Simulation summary

Q: What does r2SCAN give for the (010) surface of La2MgZnSe5 (space group Cmc21) (ending in Se over Se, from the bulk band edges)?
A: The IP is 5.94 eV.

Task: estimate the r²SCAN+rVV10 result for the (0001) surface of Sr3Mg2Cu2Sb4 (space group P-3m1) (ending in Mg over Sb, from the bulk band edges).
Answer: IP 3.07 eV

Q: What does HSE06 give for the (110) surface of CsOH·2H2O (space group Pca2_1, no. 29) (terminated by 2 H (out of OH2) over OH3 (out of O2H4), a half layer of H, OH (out of O2H4), O (out of OH2) and OH, from the bulk band edges)?
A: The IP is 6.51 eV.

Q: What does HSE06 give for the (101) surface of BaZnPF (space group P4/nmm, no. 129) (terminated by Ba over ZnF, from the bulk band edges)?
A: The IP is 2.66 eV.

Task: estimate the r²SCAN+U result for the (100) surface of BaV(PO4)2 (space group C2/m, no. 12) (terminated by O over O, from the bulk band edges).
Answer: IP 7.60 eV

Q: What does r2SCAN give for the (010) surface of Sr3Pt2O6 (space group C2/c, no. 15) (terminated by a half layer of Pt over PtO4, from the bulk band edges)?
A: The IP is 5.58 eV.

Q: What does HSE06 give for the (101) surface of SrCrF4 (space group I4/mcm, no. 140) (terminated by F over Cr, from the bulk band edges)?
A: The IP is 6.08 eV.

Task: estimate the r2SCAN result for the (10-13) surface of ZnSbAsO6 (space group P-31c) (ending in half a plane of O over SbO2, Zn, SbO2, 2 O and O, from the bulk band edges).
Answer: IP 8.10 eV

Q: What does r²SCAN+rVV10 give for the (001) surface of C18H10Cl8CuF4N2S2 (space group P-1) (ending in Cl (out of CCl) over H, H (out of CH), CuC (out of CuC2), C (out of CH), N and C, from the bulk band edges)?
A: The IP is 6.23 eV.

Task: estimate the HSE06 result for the (20-1) surface of Cs2GeSe3 (space group C2/m, no. 12) (terminated by Cs over Se, from the bulk band edges).
Answer: IP 4.72 eV

Task: estimate the r2SCAN result for the (11-20) surface of phase III potassium nitrate (terminated by O over KNO, from the bulk band edges).
Answer: IP 6.54 eV

Q: What does r2SCAN give for the (10-14) surface of DyZnPO (space group R-3m, no. 166) (terminated by ZnO over P, from the bulk band edges) (remark: 4f levels left out)?
A: The IP is 4.28 eV.

Task: estimate the r2SCAN result for the (111) surface of zinc-blende GeSi (space group F-43m) (ending in Ge over Si, from the bulk band edges).
Answer: IP 5.02 eV

Task: estimate the HSE06 result for the (001) surface of AgPtTeO6 (space group C2/c, no. 15) (terminated by 3 O over PtTe, from the bulk band edges).
Answer: IP 9.06 eV

Task: estimate the HSE06 result for the (110) surface of normal spinel magnesium orthotitanate (terminated by a half layer of MgO2 over MgTiO2, from the bulk band edges).
Answer: IP 8.10 eV

Q: What does HSE06 give for the (101) surface of scheelite-type SrZnF4 (terminated by F over Zn, from the bulk band edges)?
A: The IP is 9.96 eV.

Q: What does HSE06 give for the (101) surface of SnGe2Si (space group I-42d) (ending in half a plane of Ge over Sn, from the bulk band edges)?
A: The IP is 4.52 eV.

Task: estimate the HSE06 result for the (102) surface of BaAgTeF (space group P4/nmm) (ending in AgF over Te, from the bulk band edges).
Answer: IP 4.41 eV

Task: estimate the r2SCAN result for the (110) surface of sodium hexafluoroantimonate(V) (space group Fm-3m, no. 225) (terminated by 2 F over NaSbF2, from the bulk band edges).
Answer: IP 10.53 eV

Q: What does r2SCAN give for the (01-12) surface of rhombohedral K2Sn2O3 (space group R-3m, no. 166) (terminated by a half layer of K2O over Sn2O2, from the bulk band edges)?
A: The IP is 2.50 eV.

Task: estimate the HSE06 result for the (221) surface of ordered Sr0.25Ca0.75F2 (space group Pm-3m, no. 221) (terminated by a half layer of F over 2 Ca, from the bulk band edges).
Answer: IP 9.15 eV

Q: What does r²SCAN+U give for the (001) surface of ZnMn2F6 (space group P4_2/mnm, no. 136) (terminated by a half layer of ZnF2 over MnF2, from the bulk band edges)?
A: The IP is 5.89 eV.

Q: What does r²SCAN+rVV10 give for the (001) surface of AgBi2F12 (space group P-1, no. 2) (terminated by F over F and BiF, from the bulk band edges)?
A: The IP is 9.85 eV.

Q: What does HSE06 give for the (100) surface of pyrochlore lutetium titanate (terminated by a half layer of Lu2Ti2 over O, from the bulk band edges)?
A: The IP is 3.84 eV.